Calculated properties

At the RPBE on r2SCAN geometries level, Y at an Ti site in a-Ti<sub>47</sub>N<sub>33</sub>O<sub>20</sub> (averaged over sites) (remark: not checked against measurements; a learned potential made the glass) shows a substitution energy relative to bulk Y and bulk Ti of 0.69 eV.
According to RPBE on rescaled rev-vdW-DF2 geometries, the Ti(0001) slab with a single Cu-for-Ti substitution at 4.5 Å depth (remark: the same calculation in rev-vdW-DF2 missed its lab check on pure metals; magnetic, but relaxed without spin) has a reaction energy ΔE for host + Cu(s) → Cu-substituted host + Ti(s) of 0.09 eV.
At the BEEF-vdW on rescaled rev-vdW-DF2 geometries level, Ni in place of one N atom 2.1 Å below the TiN(100) surface (remark: the same calculation in rev-vdW-DF2 missed its lab check on pure metals) shows a substitution energy (Ni taken from ferromagnetic solid Ni, N returned to gaseous NH3 minus 3/2 H2) of 4.36 eV and an energy of segregation from the corresponding site 4.3 Å deep to this site (negative if favorable) of 0.06 eV.
According to r2SCAN+rVV10 on rescaled rev-vdW-DF2 geometries, substitutional Zn on one Si site 5.3 Å below the Si-terminated ZrSi<sub>2</sub>(021) surface (cell axes ordered c < a < b) (remark: the same calculation in rev-vdW-DF2 missed its lab check on pure metals) has a reaction energy ΔE for host + Zn(s) → Zn-substituted host + Si(s) of 0.77 eV.